Simulation summary

AuSrO2 in R-3m, No. 166 by LDA → formation energy -1.61 eV per atom